Simulation summary

VMo3S4Te4 [Pm], As atom occupying a Te lattice site (site 3 of 4), 1 out of 8 / HSE06+D3(BJ) (remark: doubtful: the cell isn't fully relaxed) / substitution energy: 0.56 eV
HfGeO4 [I41/a], Br substituting for O, 1 in 16 / HSE06 / substitution energy: 7.43 eV
MoSnSe4 [Cm], isolated sheet, 2 layers thick / mBEEF / workfunction: 5.72 eV
PtCoW2 [I4/mmm], neutral W on the Pt site, 36-atom supercell, referenced to the pure elements / HSE06 (remark: doubtful: it includes the strain energy of another functional's geometry) / E_f: 2.26 eV
Cr23C6-type Al3Co20B6, Br atom occupying a B lattice site, 1 out of 6 / SevenNet-0 (machine-learned potential) / substitution energy: 5.20 eV
TlAg2NaSe2 [P-3m1] / PBEsol (remark: without LO-TO splitting) / ω_max(Γ): 164 cm⁻¹
AlCuTi6 [P-6m2] / LDA / density of states within about 0.4 eV of the Fermi energy: 1.316 states/eV per atom
Bi2Te3-type indium(III) telluride [R-3m], isolated sheet, layer number N = 1 / optB88-vdW / density of states within about 0.2 eV of the Fermi energy: 0.497 states/eV per atom
Al6BP7 [R3m], neutral P vacancy (site 6 of 7), 42-atom cell / DSH / theoretical width of the largest electronic gap close to E_F: 1.029 eV / net spin magnetization integrated over the cell: 1 μ_B / largest on-site spin moment: 0.198 μ_B
Mo3TiSi2C6 [P3m1] / r2SCAN / cell length a: 3.157 Å / c: 16.66 Å
AlMg3Ba2Ge4 [P-4m2] / PBEsol+D3(BJ) / heat of formation: -0.50 eV atom⁻¹
In4PAsSb2 [I-42m], neutral interstitial As, 32-atom supercell, referenced to the pure elements / HSE06 (remark: doubtful) / E_f: 2.49 eV
nickel orthosilicate spinel, W atom occupying a Ni lattice site, dopant: W, 12.5% / r2SCAN / net spin magnetization integrated over the cell: 16 μ_B
U2Ru2Sn [P4/mbm], Zn substituting for Sn, 1 in 6 / r2SCAN / density of states within about 0.4 eV of the Fermi energy: 1.661 states/eV per atom
Al5WNbTi [P4/mmm], Ge atom occupying an Al lattice site (next to 6 Al, 2 Nb, 2 Ti and 2 W), 1 out of 20 / r2SCAN+SOC / density of states within about 0.4 eV of the Fermi energy: 0.526 states/eV per atom
Nb5C4N [R-3m], Se atom occupying a N lattice site, 1 out of 4 / r2SCAN (remark: doubtful: two programs disagree under PBEsol) / substitution energy: 2.94 eV
BiSc5 [Cmmm], (1 0 0) facet, t_film = 4.5 Å / HSEsol+SOC / density of states within about 0.2 eV of the Fermi energy: 1.251 states/eV per atom
CoW3B3 [Cmcm], neutral Co vacancy, 42-atom simulation cell / HISS / density of states within about 0.4 eV of the Fermi energy: 0.247 states/eV per atom
NpH2 [Fm-3m], Hf substituting for Np, 1 in 16 / HSE06 (remark: not the ground state) / density of states within about 0.4 eV of the Fermi energy: 0.161 states/eV per atom / spin polarization near E_F: -38.88 % / net spin magnetization integrated over the cell: 66.33 μ_B / largest on-site spin moment: 3.214 μ_B
Co2Cr [P2_1/m] / MEAM (force field) / volume: 11.2 Å³/atom
SnMn2ZnO6 [R3] / PBEsol / largest on-site spin moment: 3.724 μ_B
AlCuLaSi2 [I-4m2], neutral La on the Al site, 25-atom supercell, referenced to the pure elements / SG4 (remark: doubtful: it includes the strain energy of another functional's geometry) / E_f: 1.55 eV
SnLiAs [R-3m], neutral Sn on the Li site, 24-atom supercell, referenced to the pure elements / WC (remark: doubtful: it includes the strain energy of another functional's geometry) / E_f: 1.90 eV
Ba2PI [R-3m], neutral P vacancy, 28-atom supercell, referenced to the pure elements / TM (remark: doubtful: it includes the strain energy of another functional's geometry) / E_f: 3.06 eV
NiMoNb2 [P4/mmm], (1 1 0) facet, t_film = 9.1 Å / r2SCAN / surface energy: 2.35 J m-2
Ga5MoSc2 [I4mm], (1 0 0) facet, t_film = 9.2 Å / PBEsol / surface energy: 1.48 J m-2
ZnNiY2 [Fm-3m], Co atom occupying a Ni lattice site, 1 out of 8 / r2SCAN / density of states within about 0.4 eV of the Fermi energy: 0.646 states/eV per atom
Pt3Ni2Au [P4/mmm], (110) surface, 5.8 Å film / PBEsol / theoretical band gap: 0.00 eV
Ti6NbZrSi8 [P2/m], neutral Ti vacancy (site 4 of 4), 32-atom supercell, referenced to the pure elements / r2SCAN+SOC / E_f: 1.90 eV
Sr2Pd4As3 [I-4m2], (100) surface, 8.5 Å film / HSE12s / workfunction: 3.87 eV
Nb4Ti [C2/m], (1 0 0) facet, t_film = 6.7 Å / HSE06 / workfunction: 3.49 eV
Ge5Si11 [Cm], neutral Si vacancy (site 7 of 11), 32-atom simulation cell / BEEF-vdW / theoretical energy of the lowest unoccupied state relative to the highest occupied state: 0.000 eV